[N12] SrCuO2 (strontium copper oxide) (space group Cmcm), substitutional Y on the Sr site, sublattice concentration 1/8: density of states within about 0.4 eV of the Fermi energy = 0.237 states/eV per atom
[PBEsol] Ti3SnN (titanium tin nitride) (space group Cmcm): density of states within about 0.4 eV of the Fermi energy = 0.622 states/eV per atom
[PBEsol] ordered Zr0.5Ti1.5VC3 (space group C2/m), substitutional Pb on the vanadium site, sublattice concentration 1/6: density of states within about 0.4 eV of the Fermi energy = 0.329 states/eV per atom
[HSE06] LaY3Te4 (lanthanum yttrium telluride) (space group Cmmm), neutral Y vacancy (site 1 of 2), 48 atoms/cell: density of states within about 0.4 eV of the Fermi energy = 0.506 states/eV per atom
[HISS] ordered Zr0.25Ti0.75Zn2 (space group P3m1), substitutional Cd on the Zn site (site 1 of 4), sublattice concentration 1/24: density of states within about 0.4 eV of the Fermi energy = 0.312 states/eV per atom, spin polarization near EF = -6.70 %, total magnetic moment per cell = 18.12 μB, largest atomic spin magnetic moment = 1.625 μB
[MS-PBEl] CaZn4Al2 (space group I4/mmm): density of states within about 0.4 eV of the Fermi energy = 0.382 states/eV per atom
[r²SCAN] Pt-Cu compound Pt3Cu2 (space group P4/m), neutral Pt vacancy (next to 6 Cu and 6 Pt), 30 atoms/cell: density of states within about 0.4 eV of the Fermi energy = 0.843 states/eV per atom
[PBEsol] SrCoGa5 (space group P4/mmm), Ge substituting for Ga (12-fold site), 1 in 20: density of states within about 0.4 eV of the Fermi energy = 0.389 states/eV per atom